Calculated properties

Re2Sb4O13 [P-1] by HSE06 → calculated band gap 3.64 eV
Sb4Te3 [R-3m] by HSE06 → calculated band gap 0.00 eV